Calculated properties

Q: What does DFT-r2SCAN give for K2La2O(BO3)2 in P21/c?
A: The electrons per atom (filled shells, B 2p) is 1.0, the band centre from the valence band top (filled shells, B 2p) is -4.00 eV, the electrons per atom (filled shells, O 2p) is 4.9 and the band centre from the valence band top (filled shells, O 2p) is -2.16 eV.

Q: What does r2SCAN+rVV10 give for monoclinic strontium nickel antimonide Sr2NiSb2 in C2/m?
A: The electrons per atom (filled shells, Ni 3d) is 9.0, the band centre from the Fermi level (filled shells, Ni 3d) is -1.33 eV, the electrons per atom (filled shells, Sb 5s) is 1.7, the band centre from the Fermi level (filled shells, Sb 5s) is -9.08 eV, the electrons per atom (filled shells, Sb 5p) is 4.4 and the band centre from the Fermi level (filled shells, Sb 5p) is -2.26 eV.

Q: What does DFT-r2SCAN give for monoclinic ordered Ag3AuSe1.5S0.5 in C2?
A: The electrons per atom (filled shells, Ag 4d) is 9.9, the band centre from the valence band top (filled shells, Ag 4d) is -3.83 eV, the electrons per atom (filled shells, Au 5d) is 9.6, the band centre from the valence band top (filled shells, Au 5d) is -3.98 eV, the electrons per atom (filled shells, Se 4p) is 4.8 and the band centre from the valence band top (filled shells, Se 4p) is -3.19 eV.

Task: estimate the DFT-r2SCAN result for orthorhombic lanthanum palladium silicide La3Pd4Si4 in Immm.
Answer: electrons per atom (filled shells, La 5d) 2.1, band centre from the Fermi level (filled shells, La 5d) -2.43 eV, electrons per atom (filled shells, La 4f) 0.2, band centre from the Fermi level (filled shells, La 4f) -1.88 eV, electrons per atom (filled shells, Pd 4d) 9.2 and band centre from the Fermi level (filled shells, Pd 4d) -3.67 eV